First-principles data

Compound & Space group & Case & Method & Remark & Surface energy γ [J m⁻²] & measured \\
\hline
SC16 GaAs & - & (001) face, 3.5 Å film & PET-OMat-S (machine-learned potential) & - & 0.25 & GaAs (zinc-blende, F-43m): surface energy 0.86 J/m² ((110) face) \\
CuP$_{4}$ & P2$_{1}$/c, #14 & (010) face, 7.3 Å film & r2SCAN+D3(BJ)-ATM & - & 0.84 & - \\
Sc$_{3}$Hf$_{2}$ZrN$_{6}$ & C2/m, #12 & (010) face, 14.3 Å film & GGA-PBEsol & - & 3.15 & - \\
Mg$_{2}$CdZnSe$_{4}$ & P3m1, #156 & (11-20) face, 6.3 Å film & HSE & - & 0.38 & - \\
Ag$_{3}$In & Pmmn, #59 & (100) face, 7.1 Å film & GGA-PBEsol & - & 0.88 & - \\
Mg$_{2}$Rh & Cmcm, #63 & (010) face, 13.6 Å film & HISS & doubtful: it includes the strain energy of another functional's geometry & 1.27 & - \\
V$_{8}$Ir & I4/mmm, #139 & (100) face, 4.4 Å film & PET-OMAD-S (machine-learned potential) & - & 3.06 & - \\
MgZn2Te3 & Cmc21 & (110) surface, 12.8 Å film & BLYP & doubtful: it includes the strain energy of another functional's geometry & 0.17 & - \\
CdCN$_{2}$ & I-42d, #122 & (110) face, 10.3 Å film & WC & - & 0.30 & - \\
FePd$_{5}$Cu$_{6}$ & Immm, #71 & (001) face, 17.2 Å film & WC & doubtful: it includes the strain energy of another functional's geometry & 1.90 & - \\
Hf2Zr3C5 & C2/m & (100) surface, 14.2 Å film & r²SCAN & - & 3.93 & - \\
Sc4HfN5 & Immm & (010) surface, 4.5 Å film & r2SCAN+SOC & doubtful: it includes the strain energy of another functional's geometry & 1.52 & - \\
SrCaZn$_{2}$Si$_{2}$ & P-3m1, #164 & (11-20) face, 4.2 Å film & PET-OMat-S (machine-learned potential) & - & 0.84 & - \\
PdNiTe & Pnma, #62 & (010) face, 9.4 Å film & TM & doubtful: it includes the strain energy of another functional's geometry & 1.17 & - \\
Pt$_{2}$Cu$_{3}$Al$_{2}$ & R3m, #160 & (11-20) face, 5.5 Å film & DFT-LDA & doubtful: it includes the strain energy of another functional's geometry & 2.04 & - \\
YZrPSe & R3m, #160 & (11-20) face, 5.7 Å film & r²SCAN & - & 1.32 & - \\